First-principles data

PBE0-D3(BJ)//ωB97X-D3(BJ) run on gaseous RuCl3Br⁻, quartet, anion of: bromotrichlororuthenium finished: Eel(S = 5/2) − Eel(S = 3/2) = 0.13 eV, E_elec(S = 1/2) − E_elec(S = 3/2) = 0.48 eV
B2GP-PLYP-D3(BJ)//ωB97X-D3(BJ) run on gaseous OsI4⁻, quartet, anion of: osmium tetraiodide finished: Eel(S = 5/2) − Eel(S = 3/2) = 0.19 eV, E_elec(S = 1/2) − E_elec(S = 3/2) = 0.09 eV